According to r²SCAN, Ge1 Ni1 S1 (Pca2_1) has an electronic dielectric constant of 25.4, an ionic dielectric constant of 8.05, a n of 5.04, a birefringence Δn of 0.128, an electronic zero-frequency reflectivity R(0) of 0.447 and an electronic polarizability αe of 9.44 Å³ per formula unit.

According to r²SCAN, Ni4 Ti3 Zn1 (R-3m) has a ħΩ_p of 3.2 eV, a ⟨v_F²⟩^(1/2) of 0.26 ×10⁶ m/s, a DOS at EF summed over both spin channels of 0.78 per eV per atom, an EPC constant λ of 0.87, a λtr of 0.89 and a median phonon energy weighted by α_tr²F(ω)/ω of 10 meV.

According to r²SCAN, C2 Ga1 Nb4 (R-3m) has a ħΩ_p of 4.4 eV, a ⟨v_F²⟩^(1/2) of 0.49 ×10⁶ m/s, a ħω_ln of 21 meV, a coupling-weighted RMS phonon energy of 32 meV, an EPC constant λ × second moment of the phonon energy ⟨ω²⟩ of 480 meV² and an energy below which phonons contribute 50% of the EPC constant λ of 22 meV.

At the HSE06 with spin–orbit coupling level, electrons in ScH3 (Fm-3m) shows a Seebeck coefficient at 900 K and a carrier concentration of 1e+18 cm⁻³ of -17 μV/K, a Seebeck coefficient at 900 K and a carrier concentration of 1e+19 cm⁻³ of -17 μV/K, a Seebeck coefficient at 900 K and a carrier concentration of 1e+20 cm⁻³ of -18 μV/K and a Seebeck coefficient at 900 K and a carrier concentration of 1e+21 cm⁻³ of -28 μV/K.

According to HSE06 with spin–orbit coupling, positive charge carriers (holes) in Al1 Be1 Na3 O8 Si2 (P2_12_12) has a Seebeck coefficient at 600 K and a carrier concentration of 1e+18 cm⁻³ of 820 μV/K, a Seebeck coefficient at 600 K and a carrier concentration of 1e+19 cm⁻³ of 622 μV/K, a Seebeck coefficient at 600 K and a carrier concentration of 1e+20 cm⁻³ of 423 μV/K and a Seebeck coefficient at 600 K and a carrier concentration of 1e+21 cm⁻³ of 220 μV/K.

According to r²SCAN, Co1 Ge1 Mn1 Ti1 (F-43m) (absolute temperature 600 K) has a median mean free path (MFP) of heat-conducting phonons of 14 nm, a median group velocity of heat-carrying phonons of 2.9 km/s and a median heat-carrier lifetime of 5.6 ps.

According to r²SCAN, Bi2 O1 S2 (Cmc2_1) has an electronic dielectric constant of 9.94, an ionic dielectric constant of 55.1, a n of 3.15, a birefringence Δn of 0.443, an electronic zero-frequency reflectivity R(0) of 0.269 and an electronic polarizability αe of 20.3 Å³ per formula unit.

At the HSE06 with spin–orbit coupling level, HgCdSe2 (Pmn21) shows a Seebeck coefficient Sc of the undoped material at room temperature of -852 μV/K, a Seebeck coefficient Sc of the undoped material at 600 K of -418 μV/K and a Seebeck coefficient Sc of the undoped material at 900 K of -278 μV/K.

According to r²SCAN, C1 F1 La1 N2 (P2_1/m) has an average frequency weighted by the La partial VDOS of 130 cm⁻¹, an average frequency weighted by the C partial VDOS of 866 cm⁻¹, an average frequency weighted by the N partial VDOS of 558 cm⁻¹ and an average frequency weighted by the F partial VDOS of 278 cm⁻¹.

At the HSE06 with spin–orbit coupling level, holes in Sc2Ge2O7 (Fd-3m) shows a Seebeck coefficient at 600 K and a carrier concentration of 1e+18 cm⁻³ of 834 μV/K, a Seebeck coefficient at 600 K and a carrier concentration of 1e+19 cm⁻³ of 635 μV/K, a Seebeck coefficient at 600 K and a carrier concentration of 1e+20 cm⁻³ of 437 μV/K and a Seebeck coefficient at 600 K and a carrier concentration of 1e+21 cm⁻³ of 240 μV/K.

According to HSE06 with spin–orbit coupling, positive charge carriers (holes) in Ca3 Ga2 O6 (I4/mmm) has a largest ratio of power factor to scattering time at room temperature of 5.9 ×10¹⁰ W/(m K² s), a largest ratio of power factor to scattering time at 600 K of 25 ×10¹⁰ W/(m K² s) and a largest ratio of power factor to scattering time at 900 K of 50 ×10¹⁰ W/(m K² s).

At the r²SCAN level, O12 Re1 Sc6 (R-3) shows a dNN(Re–O) of 1.92 Å and a dNN(Sc–O) of 2.04 Å.